Calculated properties

Crystal & Space group & Case & Theory & Remark & Result \\
\hline
In-Ga-Zn oxide (amorphous, 1:1:2 metal atomic ratio) & - & O atom (bonded to 3 In and 1 Ga; 3.61 Å from the defect) at interstitial H (charge -1; as H on metal; nearest metals Zn at 1.6 Å, Ga at 1.8 Å, Zn at 2.9 Å, Ga at 3.0 Å and Ga at 3.3 Å) & r2SCAN meta-GGA & not checked against measurements; a learned potential made the glass; usually not the lowest form at this charge; includes a lasting rearrangement of the glass; without the cell's charged background, about 0.2 eV higher per unit of positive charge; with the core hole its sign may differ & initial-state oxygen 1s core-electron binding energy minus its mean value in the film without defects -0.17 eV; initial-state oxygen 1s core-electron binding energy minus that of the same atom without the defect -0.43 eV \\
β-Si3N4(0001) with 6.0 NH2 and 6.0 NH per nm² & - & one impact of a neutral 50 eV Ar atom, incident along the normal, on a line that passes 1.55 Å from H 0.1 Å above the top and 0.40 Å from H 0.8 Å below the top, slab at 0 K, depths below the host's highest atom, negative above it & r2SCAN molecular dynamics & one trajectory, not a mean & kinetic energy of the target slab 23.1 fs into the simulation 10.66 eV; kinetic energy of the target slab 30.2 fs into the simulation 18.52 eV; kinetic energy of the target slab 65.7 fs into the simulation 9.85 eV; kinetic energy of the target slab 105.5 fs into the simulation 13.97 eV; kinetic energy of the target slab 146.9 fs into the simulation 18.60 eV; kinetic energy of the target slab 171.7 fs into the simulation 12.40 eV \\
fluorinated (111) facet of bixbyite In₂O₃ carrying 3.4 F per square nanometre & - & reaction In(OCH3)* + F* + Si(CH3)3(OCH3)(g) → In(OCH3)2* + SiF(CH3)3(g) at a top In atom (originally bonded to 3 O and 3 F), A = 1.78 nm² per surface cell & HSE06-D3(BJ)//r2SCAN+rVV10 & not checked against measurements & reaction energy of the ligand's uptake -0.43 eV \\
β-gallia & - & Mg(Ga)–Mg(Ga) center, charge +1, spin 3/2, on the Ga site with 6 O at a mean 2.00 Å and the Ga site with 6 O at a mean 2.00 Å, about C1 symmetry, nucleus: Mg with 6 O at 2.01 to 2.15 Å, part of the defect, 3.58 Å from the atom with the most spin & HSE06 hybrid DFT & the isotropic part lacks core polarization & ²⁵Mg isotropic hyperfine coupling constant 0.59 MHz; anisotropic ²⁵Mg hyperfine coupling constant b (A∥ = a + 2b) -0.07 MHz \\
unsupported (111) nanosheet comprising 6 cationic layers of orthorhombic Pca21-ZrO₂ & - & spontaneous polarization along c, positive termination takes up 1 OH⁻ and negative termination 1 H⁺, both per 46 Å² & r2SCAN+rVV10 & not checked against measurements & average metal–oxygen bond distance for O bonded to 2 cations at the negatively poled surface 2.01 Å; average Bader charge of O bonded to 2 cations at the negative polar face -1.28 e; average metal–oxygen bond distance for O bonded to 3 cations at the negatively poled surface 2.16 Å; average Bader charge of O bonded to 3 cations at the negative polar face -1.34 e; average metal–oxygen bond distance for O bonded to 4 cations at the negatively poled surface 2.19 Å; average Bader charge of O bonded to 4 cations at the negative polar face -1.34 e \\
bare a-HfO₂ modified by 2:1 F-for-O replacement (5.0/nm²) & - & recoil ejection of HfF5 from the surface, 13.05 eV outward recoil normal to the surface applied to all of HfF₅ including shared ligands, one trajectory, 1 Hf-F and 4 F-Hf bonds to the surface, Hf 1.87 Å below the highest atom, A = 1.19 nm², T = 0 K & r2SCAN molecular dynamics & a learned potential made the glass & net restoring force F acting on the recoiling HfF₅ at 17.03 fs 5.59 eV/Å; net restoring force F acting on the recoiling HfF₅ at 38.03 fs 4.01 eV/Å; net restoring force F acting on the recoiling HfF₅ at 59.03 fs 1.69 eV/Å; net restoring force F acting on the recoiling HfF₅ at 82.43 fs 1.42 eV/Å; net restoring force F acting on the recoiling HfF₅ at 106.57 fs 1.11 eV/Å; net restoring force F acting on the recoiling HfF₅ at 130.6 fs 0.79 eV/Å \\
the reaction CH3CH2I* → C2H5* + I* on Ru(0001) precovered with 3.1 Me-amd per nm² & - & 1.59 nm² cell, Me-amd: N,N'-dimethylacetamidinate & harmonic transition-state theory on optB88-vdW//rev-vdW-DF2 & the same calculation in rev-vdW-DF2 missed its lab check on clean surfaces' barriers & 200 °C forward rate constant, log10(k/s⁻¹) 9.2; 300 °C forward rate constant, log10(k/s⁻¹) 9.8; 400 °C forward rate constant, log10(k/s⁻¹) 10.2; log10 kb (s⁻¹ per site, unit coverages) at 300 °C 0.3 \\
ordered GeSe₀.₂₅S₀.₇₅ & No. 2 & As(S), ordered-alloy cell, site 2i, Ge coordination number 3, mean interatomic distance to these Ge atoms 2.44 Å & HSE06 hybrid DFT & a charge may not be stable; not checked against measurements & highest stable charge state 1 e \\
In-Zn-O in the amorphous phase (In:Zn at. ratio 1:5) & - & Zn atom (bonded to 4 O; 3.54 Å from the defect) at an O vacancy (charge +2; the missing O was bonded to 2 In and 2 Zn; nearest metals In at 2.4 Å, In at 2.5 Å, Zn at 2.6 Å, Zn at 2.6 Å and Zn at 3.4 Å) & r2SCAN meta-GGA & such values missed their lab check; a learned potential made the glass & ⁶⁷Zn quadrupole coupling constant (C_Q) -16.2 MHz; EFG tensor asymmetry 0.44 \\
Ge(100)-(2×1), with one Cl on each dimer atom & - & etch step (*Ge)2(*GeCl)GeCl + H2O(g) + H2O(g) → (*Ge)2(*GeCl)Ge(OH) + HCl(g) + H2O(g) (H2O replacing Cl, with a second H2O as the proton's relay), 1.28 nm² cell & HSE06-D3(BJ)//r2SCAN+rVV10 with a CCSD(T) cluster correction & r2SCAN+rVV10 missed its lab check on barriers; a higher saddle may lie on the way; a lower path may exist; the saddle may be that of another motion & ΔE‡_rev (adsorbed products → TS) 0.19 eV \\
amorphous SiO2 on amorphous InGaZnO4 (model 2) & - & Si atom (bonded to 4 O at 1.61 to 1.64 Å; 6.1 Å from the defect's centre; 1.1 Å into the amorphous SiO2 from the interface) at an O vacancy with added H (charge +3; 0.6 Å into the amorphous InGaZnO4 from the interface) in a stack & HSE06 ΔSCF & atoms' shifts narrowly missed their lab check; one small model of the interface; includes a wider rearrangement of the stack; atoms move off their sites; the passivant doesn't stay bonded at the defect; the frozen core made Si's shifts 12% too large in test molecules & EB − ⟨EB⟩ for Si 2p (average taken inside the amorphous SiO₂ without the defect) 0.73 eV \\
dipalladium silicide (Pd₂Si) & No. 189 & Mn diffusing by the vacancy mechanism, substitutional on the Pd site, paired with V_Pd & RPBE on r2SCAN geometries & the same calculation in r2SCAN missed its lab check & activation energy for diffusion with a frozen-in vacancy concentration 0.96 eV \\
adsorbate-free Ta(110) & - & surface Ta atom (bonded to 10 Ta, and to 2 F of the adsorbate; 0.3 Å above the adsorbate-free surface's top heavy atom; one of 2 alike) beside reacted MoF6 (split into F4Mo (on Ta) and 2 × F (on Ta)), surface coverage 0.81 nm⁻² & r2SCAN on r2SCAN+rVV10 geometries & other products may be lower & Bader effective charge of tantalum in the ground state 0.56 e; Bader charge on core-ionised Ta, counting the hole's positive charge -0.14 e \\
alpha-quartz silicon dioxide & No. 154 & Naᵢ–Mg(Si) center, charge state -1 & r2SCAN meta-GGA & - & avg. Bader charge (2 Si sites, 4.1 Å from defect center) 3.24 e; Bader charge of one O atom 4.4 Å from the defect center -1.63 e \\
interstitial H near the pseudomorphic In₀.₅Ga₀.₅P/GaAs(001) interface & - & 5.3 Å into In₀.₅Ga₀.₅P from interface 1, bonded to 1 P in charge state +1 and to 1 Ga in charge state -1 & r2SCAN meta-GGA & one site in one model; its depth differs with its charge; the same calculation in HSE06 missed its lab check & +1/-1 CTL relative to the GaAs VBM 0.63 eV \\
ferroelectric Pca2_1 Hf₀.₅Zr₀.₅O₂(001) film sandwiched between W(110) electrodes under short-circuit conditions & - & 8 cation planes thick, ordered alloy, bcc W strained to fit the film, abrupt single-domain model, polarization counted from cubic fluorite, with W in place of all the outermost cations and 1 O added for each outermost cation at its top interface, polarized away from the top interface & r2SCAN+rVV10 & not checked against measurements; the film became distorted at an interface & electric field across the film thickness (negative when opposing the polarisation) -2.5 MV/cm \\